crystal	case	functional	remark	E_mix (reference: HfSe₂ and HfS₂ sheets of the same type) [meV/atom]
Hf₄SeS₇	freestanding sheet	WC	doubtful: it includes the strain energy of another functional's geometry	-0.134
Hf₃Se₅S	freestanding sheet	PET-MAD-S 1.6 (machine-learned potential)	doubtful: the cell and its end members may not have kept one structure	1.755